Calculated properties

gaseous Mg(tBu)2, name: bis(tert-butyl)magnesium
functional: ωB97X-D3(BJ)
net Hirshfeld charge on the Mg atom: 0.64 e
Hirshfeld charge on each tert-butyl ligand: -0.32 e

gaseous Mg(OH)(Me-amd), name: (N,N'-dimethylacetamidinato)(hydroxo)magnesium
functional: ωB97X-D3(BJ)
net Hirshfeld charge on the Mg atom: 0.64 e
hydroxo ligand Hirshfeld charge q(OH): -0.41 e
Hirshfeld partial charge on N,N'-dimethylacetamidinate: -0.23 e